Calculated properties

orthorhombic Hf1 Mo2 Si4 Zr3 (space group Amm2), (001)-plane biaxial strain: +1% by PET-OMAD-S (machine-learned potential) -> mean atomic volume 17 A^3/atom
tetragonal Mo2B (space group I4/mcm), +1.5% biaxial strain in the (100) plane by mBEEF -> mean density of states in a window of roughly ±0.2 eV centred on E_F 0.638 states/eV per atom
triclinic C₄H₆N₄O₃Se₂ (space group P1̄) by r2SCAN+D3(BJ) -> CBM effective mass 2.76 m0
monoclinic C₂H₂N₄O₁₂ (space group P2₁/c), (010)-plane biaxial strain: +1.2% by r2SCAN+D3(BJ) -> largest O–ligand distance in the first coordination shell 1.477 Å, strain component in the direction normal to (010) -0.667 %
monoclinic In1 N8 Sc6 Y1 (space group C2/m) by SevenNet-0 (machine-learned potential) -> mean atomic volume 12 A^3/atom
orthorhombic Au4 Cu3 (space group Immm) by DFT (PBEsol) -> θ_D from the mean sound velocity 219.7 K
orthorhombic Co1 Cu1 Fe1 Ni1 (space group Pmm2), (001)-plane biaxial strain: +1.5% by r2SCAN meta-GGA -> mean density of states in a window of roughly ±0.2 eV centred on E_F 0.711 states/eV per atom, DOS spin polarization near E_F -57.69 %, largest atomic spin magnetic moment 2.920 Bohr magnetons
Ni3Si (space group Pm-3m), +2.4% shear strain between [110] and [001] by r2SCAN meta-GGA -> mean density of states in a window of roughly ±0.2 eV centred on E_F 0.549 states/eV per atom, average v_F 1.572 10⁵ m/s, strain energy 2.814 meV/atom, shearing stress (τ) 3.598 GPa
tetragonal Ga6 Sc1 Y1 (space group P4/mmm) by HSE12s -> mean density of states in a window of roughly ±0.2 eV centred on E_F 0.349 states/eV per atom
tetragonal Ge6 Pb1 Si1 (space group I4̄), -2.25% biaxial strain in (110), no Poisson relaxation by r2SCAN meta-GGA -> avg. NN distance r_NN 2.432 Å, shortest bond length from Ge to its first coordination sphere 2.388 Å, largest Ge–ligand distance in the first coordination shell 2.643 Å
rhombohedral Ag1 Cd1 Ni2 Sc4 (space group R3̄m) by PET-OMat-S (machine-learned potential) -> wavenumber of the lowest-lying optical phonon at the Brillouin zone centre (negative if imaginary) 40.30 1/cm
trigonal F2 Ge1 O6 P2 (space group P3̄), constrained to the SnP₂O₆F₂ lattice by DFT-LDA (remark: doubtful) -> orientationally averaged effective hole mass (harmonic average) 3.123 m0